First-principles data

amorphous In-Ga-Zn oxide (In:Ga:Zn = 1:2:1), Ga atom (bonded to 5 O at 1.85 to 2.09 Å), defect-free, quenched sample 3
functional: HSE06 on r²SCAN geometries
remark: such values missed their lab check; a learned potential made the glass
nuclear quadrupole coupling constant C_Q of ⁷¹Ga: 16.8 MHz

reduced-density amorphous InGaZnO4 (ρ = 5.53 g cm⁻³), Ga atom (bonded to 4 O at 1.80 to 1.95 Å), defect-free, melt-quenched sample 1
functional: HSE06 on r²SCAN geometries
remark: such values missed their lab check; a learned potential made the glass
nuclear quadrupole coupling constant C_Q of ⁷¹Ga: 26.3 MHz

amorphous 1:4:1 indium-gallium-zinc oxide, Ga atom (neighbours O at 1.88, 1.95, 1.96 and 2.21 Å; H at 1.53 Å; nearest metal Ga at 3.05 Å; 1.53 Å from the defect) at an O vacancy holding two H (charge 0; as two H on metals; the missing O was bonded to 1 In and 2 Ga; nearest metals Ga at 2.1 Å, Ga at 2.4 Å, In at 2.5 Å, Ga at 2.9 Å and Ga at 3.3 Å)
functional: LAK on r²SCAN geometries
remark: such values missed their lab check; a learned potential made the glass
nuclear quadrupole coupling constant C_Q of ⁷¹Ga: -28.5 MHz
asymmetry parameter of the nuclear quadrupole interaction: 0.60

amorphous ternary oxide containing gallium and zinc in a mole ratio of 5 to 1, Ga atom (bonded to 4 O and 1 H; to 4 O without the defect; 2.10 Å from the defect) at interstitial H (charge -1; as H on metal; nearest metals Ga at 1.6 Å, Ga at 2.1 Å, Ga at 3.0 Å, Ga at 3.1 Å and Zn at 3.3 Å)
functional: r2SCAN meta-GGA
remark: such values missed their lab check; a learned potential made the glass; usually not the lowest form at this charge; includes a lasting rearrangement of the glass; the sign means little, as η is near 1
nuclear quadrupole coupling constant C_Q of ⁷¹Ga: -17.7 MHz
asymmetry parameter of the nuclear quadrupole interaction: 0.97

amorphous Ga-Zn oxide (Ga:Zn = 1:2), Ga atom (bonded to 5 O at 1.84 to 2.01 Å), defect-free, quenched sample 1
functional: r2SCAN meta-GGA
remark: such values missed their lab check; a learned potential made the glass
nuclear quadrupole coupling constant C_Q of ⁷¹Ga: 10.4 MHz
asymmetry parameter of the nuclear quadrupole interaction: 0.56

amorphous 4:2:3 indium-gallium-zinc oxide, Ga atom (bonded to 4 O; 2.50 Å from the defect) at an O vacancy holding one H (charge -1; as H on metal; the missing O was bonded to 1 In, 1 Ga and 1 Zn; nearest metals Zn at 1.8 Å, In at 1.8 Å, In at 2.8 Å, In at 2.9 Å and Ga at 3.1 Å)
functional: r2SCAN meta-GGA
remark: such values missed their lab check; a learned potential made the glass; metals trap two of the electrons, and in HSE06 such forms are almost never as stable as charge +1; the sign means little, as η is near 1
nuclear quadrupole coupling constant C_Q of ⁷¹Ga: 14.8 MHz
asymmetry parameter of the nuclear quadrupole interaction: 0.91

amorphous 2:2:1 indium-gallium-zinc oxide, Ga atom (bonded to 4 O; 3.87 Å from the defect) at interstitial H (charge -1; as H on metal; nearest metals In at 1.7 Å, In at 3.1 Å, In at 3.2 Å, Ga at 3.4 Å and Ga at 3.5 Å)
functional: LAK on r²SCAN geometries
remark: such values missed their lab check; a learned potential made the glass; usually not the lowest form at this charge; includes a lasting rearrangement of the glass
nuclear quadrupole coupling constant C_Q of ⁷¹Ga: -12.6 MHz

amorphous In-Ga-Zn oxide (In:Ga:Zn = 3:2:1), Ga atom (bonded to 6 O; 3.79 Å from the defect) at interstitial H (charge +1; as a hydroxyl; nearest metals In at 2.6 Å, Ga at 2.6 Å, In at 2.8 Å, In at 3.1 Å and In at 3.1 Å)
functional: HSE06 on r²SCAN geometries
remark: such values missed their lab check; a learned potential made the glass; includes a lasting rearrangement of the glass
nuclear quadrupole coupling constant C_Q of ⁷¹Ga: -12.4 MHz